Crystal  Space group  Method  Remark  Calculated least direct gap by G0W0, before the exciton [eV]
calcium-ferrite-type CaGa₂O₄  -  G0W0@r2SCAN  -  5.87
Ba2GeTe4  Ama2  G0W0@r2SCAN  -  2.05
Ba₂S₃  I4₁md, tetragonal  G0W0@r2SCAN  -  3.37
Ti₃SnO₈  P2, monoclinic  G0W0@r2SCAN  -  4.39
pseudobrookite-type Al₂TiO₅  -  G0W0@r2SCAN  -  5.96
Nd₃AlSe₆  Cmc2₁, orthorhombic  G0W0@r2SCAN  4f levels left out  3.12
Y₃InO₆  R3̄, rhombohedral  G0W0@r2SCAN  -  5.93